Calculated properties

Q: What does DFT (r2SCAN) give for interstitial H in loosely packed, low-density amorphous InGaZnO₄ (5.24 g/cm³) (structure 2, 168 atoms per cell) (remark: a learned potential made the glass; not checked against measurements)?
A: The average site energy over all O sites, referenced to the lowest-energy configuration found, q = +1 is 0.70 eV and the σE over all O sites, q = +1 is 0.34 eV.